{"compound": "ordered Ga0.2Al0.8As(132) surface", "space_group": "I-4, no. 82", "method": "DFT (r2SCAN)", "surface energy γ [J m⁻²]": 0.8}
{"compound": "Tl2PdAs2Se5(201) surface", "space_group": "C2/c, no. 15", "method": "r²SCAN+rVV10", "remark": "may be polar", "surface energy γ [J m⁻²]": 0.4}
{"compound": "AcN", "space_group": "Fm-3m", "system": "(100) surface", "method": "DFT (r2SCAN)", "surface energy γ [J m⁻²]": 0.5}
{"compound": "ordered In1.5Ga0.5O3(0001) surface", "space_group": "R3, no. 146", "method": "DFT (r2SCAN)", "surface energy γ [J m⁻²]": 1.3}
{"compound": "LiCdIn2", "space_group": "P4/mmm", "system": "(221) surface", "method": "DFT (r2SCAN)", "surface energy γ [J m⁻²]": 0.5}
{"compound": "aluminum bismuth arsenide Al2BiAs", "space_group": "I-42d, no. 122", "system": "(102) face", "method": "r²SCAN+rVV10", "surface energy γ [J m⁻²]": 0.7}
{"compound": "(NO)(PF6)", "space_group": "Cm, no. 8", "system": "(010) face", "method": "r²SCAN+rVV10", "surface energy γ [J m⁻²]": 0.2}
{"compound": "Al2Ti3Si2O13(11-21) surface", "space_group": "P31m, no. 157", "method": "DFT (r2SCAN)", "remark": "may be polar", "surface energy γ [J m⁻²]": 1.2}
{"compound": "lead thorium oxide PbTh3O8", "space_group": "P4/nbm, no. 125", "system": "(21-1) face", "method": "DFT (r2SCAN)", "surface energy γ [J m⁻²]": 0.9}
{"compound": "terbium indium fluoride TbInF4", "space_group": "Cm, no. 8", "system": "(001) face", "method": "DFT (r2SCAN)", "remark": "may be polar", "surface energy γ [J m⁻²]": 1.5}
{"compound": "YTa2O5N(10-1) surface", "space_group": "Pc, no. 7", "method": "DFT (r2SCAN)", "surface energy γ [J m⁻²]": 1.5}
{"compound": "thallium selenide Tl2Se", "space_group": "R-3m, no. 166", "system": "(0001) face", "method": "r²SCAN+rVV10", "surface energy γ [J m⁻²]": 0.2}
{"compound": "Sn3Te2Se(101) surface", "space_group": "Cm, no. 8", "method": "r²SCAN+rVV10", "surface energy γ [J m⁻²]": 0.3}
{"compound": "NiCu2Al6 intermetallic", "space_group": "I4/mmm, no. 139", "system": "(211) face, spin polarization neglected", "method": "DFT (r2SCAN)", "surface energy γ [J m⁻²]": 1.6}
{"compound": "SrB2O4(010) surface", "space_group": "Pccn, no. 56", "method": "DFT (r2SCAN)", "surface energy γ [J m⁻²]": 0.3}
{"compound": "cadmium indium oxide CdIn5O8", "space_group": "F-43m, no. 216", "system": "(100) face", "method": "r²SCAN+rVV10", "surface energy γ [J m⁻²]": 1.0}
{"compound": "Ca2GeSe3(0001) surface", "space_group": "P-3m1, no. 164", "method": "r²SCAN+rVV10", "remark": "may be polar", "surface energy γ [J m⁻²]": 1.8}
{"compound": "chromium aluminum germanide Cr3Al2Ge4", "space_group": "Pmmn, no. 59", "system": "(211) face", "method": "DFT (r2SCAN)", "surface energy γ [J m⁻²]": 1.3}
{"compound": "Li10Au3Zn4GaAl2As10(151) surface", "space_group": "C222, no. 21", "method": "DFT (r2SCAN)", "surface energy γ [J m⁻²]": 0.5}
{"compound": "TaMo3 intermetallic", "space_group": "Imma, no. 74", "system": "(011) face", "method": "DFT (r2SCAN)", "surface energy γ [J m⁻²]": 3.3}
{"compound": "strontium lanthanum aluminum oxide Sr6La2Al4O15", "space_group": "Cc, no. 9", "system": "(010) face", "method": "DFT (r2SCAN)", "surface energy γ [J m⁻²]": 1.0}
{"compound": "cadmium manganese oxide CdMnO3", "space_group": "Pnma, no. 62", "system": "(100) face", "method": "r²SCAN+U", "surface energy γ [J m⁻²]": 1.2}
{"compound": "RbBiO2", "space_group": "C2/c", "system": "(110) surface", "method": "DFT (r2SCAN)", "surface energy γ [J m⁻²]": 0.3}
{"compound": "lithium bismuth sulfide LiBiS2", "space_group": "Fd-3m, no. 227", "system": "(110) face", "method": "DFT (r2SCAN)", "surface energy γ [J m⁻²]": 0.4}
{"compound": "PdCu5Zn6 intermetallic", "space_group": "P-3m1, no. 164", "system": "(10-10) face", "method": "DFT (r2SCAN)", "surface energy γ [J m⁻²]": 1.4}
{"compound": "Cu3GeS4(110) surface", "space_group": "Pmn21, no. 31", "method": "r²SCAN+rVV10", "surface energy γ [J m⁻²]": 0.5}
{"compound": "PbBiFeTiO6(02-21) surface", "space_group": "R3, no. 146", "method": "r²SCAN+U", "surface energy γ [J m⁻²]": 0.8}
{"compound": "Li6BP(PO4)2(010) surface", "space_group": "Imm2, no. 44", "method": "r²SCAN+rVV10", "surface energy γ [J m⁻²]": 0.1}
{"compound": "Si12C13P", "space_group": "I-4", "system": "(110) surface", "method": "DFT (r2SCAN)", "surface energy γ [J m⁻²]": 3.1}
{"compound": "ZrTi3N3", "space_group": "C2/m", "system": "(31-2) surface", "method": "DFT (r2SCAN)", "surface energy γ [J m⁻²]": 1.6}
{"compound": "cadmium scandium oxide CdSc2O4", "space_group": "Cmcm, no. 63", "system": "(130) face", "method": "DFT (r2SCAN)", "surface energy γ [J m⁻²]": 1.1}
{"compound": "half-Heusler ScNiBi", "space_group": "F-43m", "system": "(111) surface, no spin", "method": "DFT (r2SCAN)", "remark": "may be polar", "surface energy γ [J m⁻²]": 1.5}